Calculations on an In atom (neighbours O at 2.12, 2.13, 2.16, 2.35 and 2.48 Å; H at 1.88 Å; nearest metal Ga at 3.08 Å; 1.88 Å from the defect) at interstitial H (charge -1; as H on metal; nearest metals In at 1.9 Å, Ga at 2.0 Å, Zn at 2.6 Å, Ga at 3.1 Å and Zn at 3.4 Å) in InGaZnO₄ (amorphous) with LAK on r2SCAN geometries (remark: such values missed their lab check, which had only other elements; a learned potential made the glass; usually not the lowest form at this charge) yield a ¹¹⁵In NQCC (C_Q) of -119 MHz and a η (EFG) of 0.48.